DFT results

amorphous Si₃N₄, surface groups: 4.3 NH₂/nm² + 4.3 NH/nm², reaction N-H* + HfCp(NMe2)3 → N-Hf(C5H5)(NMe2)2* + HNMe2 (HfCp(NMe2)3 = (cyclopentadienyl)tris(dimethylamido)hafnium) at a full inhibitor layer of hexafluoroacetylacetone (enol) (bound by Hhfac + NH2* → C5HO2F6* + NH3; 1.7 per nm²), cell footprint 1.16 nm² / rev-vdW-DF2//r2SCAN+rVV10 (remark: not checked against measurements; an unconfirmed saddle; its edge-sharing tetrahedra may be unusually reactive; one patch of a glass that a learned potential made; the slab has a lower form) / transition-state energy relative to the separated reactants 1.53 eV / E_TS − E_IS, with the adsorbed state as initial state (IS) 2.11 eV / shift of the transition-state energy by the inhibitor, inhibited less uninhibited surface, each at its best site 1.83 eV
(101)-oriented TiO₂/SnO₂ superlattice in the rutile structure, 1 cation layers alternating with 1, unstressed Pc phase, parent rutile axes / r2SCAN+rVV10 (remark: this method missed its lab check; the cell is polar, so this may be a frozen ferroelectric's response; undoped rutile TiO2 comes out much too soft) / soft-mode frequency along the a axis 114 cm^-1 / soft TO mode frequency for E ∥ b 107 cm^-1 / frequency of the c-polarised soft phonon 114 cm^-1 / a-axis soft-mode contribution normalized to the a-axis ionic dielectric constant 0.22 / soft-mode fraction of the ionic dielectric tensor component ε_ion,bb 0.49 / relative contribution of the soft mode to the lattice dielectric constant along c 0.18
wurtzite GaN in P6₃mc, #186, complex of an Al substitutional on Ga and a F interstitial (Al(Ga)–Fᵢ), charge +1, Cs symmetry, local vibrational mode: the 7th highest of 7, in a phonon gap / DFT-r2SCAN / fractional contribution of the defect's aluminum atom to the kinetic energy of the mode 0.46 / mode kinetic energy fraction on N at 1.87 Å from the defect's Al 0.09 / fraction of the mode's kinetic energy on an N atom 1.85 Å from the defect's Al (larger fraction of 2 such atoms) 0.03 / mode kinetic energy fraction on N at 1.53 Å from the defect's F 0.03 / fractional contribution to the mode's kinetic energy from the smaller contributor of 2 nitrogen atoms 1.85 Å from the defect's aluminum 0.03 / fractional contribution of the defect's fluorine atom to the kinetic energy of the mode 0.02
otherwise H-passivated 4H-SiC(0001) surface with bilayer-high steps, reaction SiH2(g) → SiH2* (addition to dangling bonds; the Si atom bridges the two sites) at two neighbouring atoms of a step's edge (bare C and bare C), cell cross-section 2.62 nm² parallel to the surface / r2SCAN+rVV10 (remark: this method missed its lab check on barriers; a lower path may exist; a spin crossing wasn't calculated; a structure isn't fully relaxed) / transition-state energy relative to the separated reactants -3.67 eV